First-principles data

At the ωB97X-D3(BJ) level, gaseous SF4Br⁻ (singlet, anion of: bromotetrafluorosulfur) shows a shortest distance from the central sulfur atom to a ligand fluorine atom of 1.569 Å, a longest S–F distance from the central atom to a ligand of 1.693 Å, a S-Br internuclear distance of 2.736 Å, a smallest bromine–sulfur–fluorine angle of 84 degrees, a largest angle subtended at S by Br and F of 177 degrees and a narrowest F–S–F angle of 87 degrees.